Relaxed structures from a DFT study of Ga on Sn's site next to Sb on Sn's site in SnO2 (P42/mnm)

They can include metastable forms, forms that only their symmetry keeps from distorting, and reference structures, such as a clean host or a free molecule. Many lattices were held, and may come from another functional. Learned potentials proposed many of the starting structures, and made any amorphous part.

A supercell with the defect (1 Ga, 80 O, 1 Sb and 38 Sn atoms, charge +1, net moment 1 μB), relaxed in HSE06:
120
Lattice="9.5191 -4.7596 -6.4013 -4.7596 -9.5191 6.4013 -9.5191 4.7596 -6.4013" pbc="T T T"
O 0.917 -0.917 -11.148
O 1.462 -3.318 -9.602
O -1.408 -1.414 -9.601
O -3.295 1.457 -9.607
O 0.9 -0.9 -8.083
O -3.837 -5.678 -8.005
O -0.925 -3.831 -8.008
O 3.859 -3.838 -8.004
Sn -2.381 -2.381 -8
Sn 2.389 -2.398 -8.014
O -3.825 -0.917 -8.008
O -5.68 0.931 -8.003
O -3.379 -8.105 -6.417
O -1.482 -6.23 -6.404
O 3.305 -6.22 -6.405
Sn -4.756 -4.753 -6.406
Sn -0.014 -4.767 -6.407
Sn 4.773 -4.773 -6.406
O -3.298 -3.296 -6.401
O 1.448 -3.3 -6.422
O 6.237 -3.304 -6.414
O -6.219 -1.452 -6.404
O -1.447 -1.449 -6.413
Sn -4.755 0.003 -6.407
O -3.266 1.442 -6.409
O -8.062 1.457 -6.391
Ga -9.417 4.656 -6.335
O -5.641 -8.638 -4.772
O -0.954 -8.604 -4.815
O 3.839 -8.599 -4.801
Sn -7.119 -7.155 -4.804
Sn -2.43 -7.166 -4.834
Sn 2.378 -7.138 -4.805
Sn 7.177 -7.1 -4.83
O -3.853 -5.687 -4.802
O 0.914 -5.681 -4.808
O 5.703 -5.667 -4.8
O -5.677 -3.831 -4.807
O -0.926 -3.832 -4.805
O 3.848 -3.843 -4.812
Sn -7.142 -2.379 -4.803
Sn -2.378 -2.374 -4.8
Sn 2.392 -2.407 -4.813
O -8.607 -0.928 -4.8
O -3.824 -0.917 -4.805
O 0.943 -0.945 -4.845
O -5.659 0.924 -4.798
Sn -7.128 2.363 -4.795
O -1.455 -10.979 -3.201
Sb -4.761 -9.515 -3.238
Sn -0.025 -9.493 -3.217
Sn 4.778 -9.499 -3.201
O -3.35 -8.103 -3.202
O 1.448 -8.056 -3.206
O 6.248 -8.026 -3.22
O -6.212 -6.213 -3.208
O -1.494 -6.243 -3.226
O 3.302 -6.215 -3.205
Sn -9.52 -4.769 -3.205
Sn -0.014 -4.774 -3.208
Sn 4.758 -4.758 -3.2
Sn -4.755 -4.74 -3.203
O -8.064 -3.308 -3.205
O -3.286 -3.286 -3.193
O 1.443 -3.297 -3.205
O -10.998 -1.47 -3.191
O -6.216 -1.46 -3.2
O -1.446 -1.428 -3.192
Sn 0.079 -0.08 -3.222
Sn -9.531 -0.013 -3.201
Sn -4.75 -0.012 -3.201
O -3.272 1.448 -3.181
O -5.661 -8.613 -1.679
Sn 2.3 -11.808 -1.597
O 0.879 -10.396 -1.603
O -0.951 -8.586 -1.607
O 3.84 -8.591 -1.605
Sn -7.145 -7.122 -1.611
Sn -2.384 -7.123 -1.599
Sn 2.375 -7.134 -1.603
O -8.602 -5.686 -1.601
O -3.838 -5.679 -1.607
O 0.907 -5.689 -1.606
O -10.45 -3.853 -1.602
O -5.681 -3.837 -1.599
O -0.922 -3.846 -1.604
Sn -11.919 -2.41 -1.586
Sn -7.147 -2.383 -1.602
Sn -2.345 -2.365 -1.586
Sn 2.363 -2.371 -1.596
O -8.611 -0.93 -1.6
O -3.814 -0.919 -1.602
O 0.906 -0.907 -1.552
O -1.477 -10.969 -0.018
O 3.305 -10.982 -0.011
Sn -4.763 -9.512 -0.013
Sn -0.031 -9.495 0.01
O -3.316 -8.061 -0.01
O 1.448 -8.059 -0.003
O -10.983 -6.222 0.011
O -6.191 -6.239 -0.008
O -1.467 -6.213 0.006
Sn -9.522 -4.767 0
Sn 0.001 -4.761 0.001
Sn -4.751 -4.747 -0.002
O -8.066 -3.307 0.001
O -3.283 -3.285 0
O -1.404 -1.394 -0.013
O 0.915 -10.45 1.587
O -5.659 -8.617 1.614
O -0.948 -8.597 1.61
Sn -7.118 -7.147 1.604
Sn -2.394 -7.132 1.605
O -8.591 -5.685 1.606
O -3.84 -5.676 1.601
O -0.914 -3.822 1.602
O -1.476 -10.974 3.194
O -3.343 -8.063 3.212
O -6.201 -6.227 3.221
O -5.685 -8.591 4.866
